Simulation summary

Task: estimate the HSE06-D3//r²SCAN+rVV10 result for adsorbed SiH$_2$ on alpha-quartz SiO$_2$(0001), 9.7 geminal SiOH/nm² (non-dissociative adsorption, θ = 0.70 nm⁻²) (remark: the same calculation in r2SCAN+rVV10 missed its lab check).
Answer: adsorption energy (negative if bound) -1.21 eV